Computed values

compound  case  functional  remark  result
Sc-terminated ScSi(010) with subsurface interstitial O  a, b, c with c < a < b, 1.7 atoms of O per nm², most favourable site 2.15–4.3 Å beneath the surface  RPBE on rescaled rev-vdW-DF2 geometries  the same calculation in rev-vdW-DF2 missed its lab check on pure metals; run without spin, though it may be magnetic  reaction energy for H2O(g) → O(absorbed) + H2(g) (negative if exothermic) -0.74 eV; E − E(O on surface) 0.48 eV
subsurface C interstitial in RuAl(110) (Al/Ru termination)  areal carbon concentration 1.3 nm⁻², lowest-energy configuration with the atom 2.15–4.3 Å below the surface  r2SCAN+rVV10 on rescaled rev-vdW-DF2 geometries  the same calculation in rev-vdW-DF2 missed its lab check on pure metals; the slab may have a lower magnetic state  energy change on absorbing C from CH4(g) and releasing 2 H2(g) (negative if energetically favourable) 2.35 eV; E − E(C on surface) 1.03 eV
subsurface interstitial H under the Mo/Si-terminated tetragonal MoSi2(110) surface  1.9 H atoms/nm², most stable site up to 2.15 Å deep  rev-vdW-DF2  this method missed its lab check on pure metals  energy change per hydrogen atom absorbed from H2 gas (negative if energy is released) 0.82 eV; E − E(H on surface) 1.11 eV
subsurface interstitial S under the Ti(0001) surface  1.9 S atoms/nm², most stable site up to 2.15 Å deep  RPBE on rescaled rev-vdW-DF2 geometries  the same calculation in rev-vdW-DF2 missed its lab check on pure metals; magnetic, but relaxed without spin  reaction energy for H2S(g) → S(absorbed) + H2(g) (negative if exothermic) -1.37 eV; E − E(S on surface) 1.61 eV
Si-terminated NbSi2(10-12) with subsurface interstitial N  N areal density 1.0 nm⁻², energetically preferred site in the top 2.15 Å of the solid  rev-vdW-DF2  this method missed its lab check on pure metals  incorporation energy of N with μ_N = E(NH3) − 3/2 E(H2) (gas-phase molecules, negative when exothermic) 0.88 eV; E − E(N on surface) 1.33 eV
subsurface interstitial Si under the Ru(10-11) surface  1.5 Si atoms/nm², most stable site 2.15 to 4.3 Å deep  BEEF-vdW on rescaled rev-vdW-DF2 geometries  the same calculation in rev-vdW-DF2 missed its lab check on pure metals; metastable, as a structure with a displaced host atom lies over 1 eV lower  absorption energy (Si taken from solid Si, negative if exothermic) 3.85 eV; E − E(Si on surface) 5.51 eV
subsurface interstitial F under the Si/Ti-terminated C54-TiSi2(131) surface  lattice constants a < b < c, 1.4 F per nm², energetically preferred site up to 2.15 Å deep  r2SCAN+rVV10 on rescaled rev-vdW-DF2 geometries  the same calculation in rev-vdW-DF2 missed its lab check on pure metals; a host atom moved far off its site; metastable, as a structure with a displaced host atom lies lower  reaction energy for HF(g) → F(absorbed) + ½ H2(g) (negative if exothermic) 0.92 eV; E − E(F on surface) 3.06 eV
subsurface S interstitial in TiSi(210) (Si/Ti termination)  axes b < c < a, 1.0 S atoms/nm², most stable site 2.15 to 4.3 Å deep  RPBE on rescaled rev-vdW-DF2 geometries  the same calculation in rev-vdW-DF2 missed its lab check on pure metals; metastable, as a structure with a displaced host atom lies over 1 eV lower  reaction energy for H2S(g) → S(absorbed) + H2(g) (negative if exothermic) 2.67 eV; E − E(S on surface) 4.24 eV
hydrogen interstitial in the subsurface region of W(100)  H areal density 1.2 nm⁻², energetically preferred site in the top 2.15 Å of the solid  rev-vdW-DF2  this method missed its lab check on pure metals  energy change per hydrogen atom absorbed from H2 gas (negative if energy is released) 0.76 eV; E − E(H on surface) 1.65 eV
Al-terminated Al3Ta(110) with subsurface interstitial O  areal oxygen concentration 1.4 nm⁻², lowest-energy configuration with the atom 2.15–5 Å below the surface  BEEF-vdW on rescaled rev-vdW-DF2 geometries  the same calculation in rev-vdW-DF2 missed its lab check on pure metals  reaction energy for H2O(g) → O(absorbed) + H2(g) (negative if exothermic) 0.81 eV; E − E(O on surface) 2.34 eV
interstitial S beneath the TiN(100) surface  areal sulfur concentration 1.4 nm⁻², lowest-energy configuration with the atom 2.15–4.3 Å below the surface  BEEF-vdW on rescaled rev-vdW-DF2 geometries  the same calculation in rev-vdW-DF2 missed its lab check on pure metals; a host atom moved far off its site; metastable, as a structure with a displaced host atom lies over 1 eV lower  reaction energy for H2S(g) → S(absorbed) + H2(g) (negative if exothermic) 8.63 eV; E − E(S on surface) 9.29 eV
subsurface interstitial H beneath the ferromagnetic Ni(111) surface  areal hydrogen concentration 2.1 nm⁻², lowest-energy configuration with the atom 2.15–4.3 Å below the surface  rev-vdW-DF2  -  energy change per hydrogen atom absorbed from H2 gas (negative if energy is released) 0.17 eV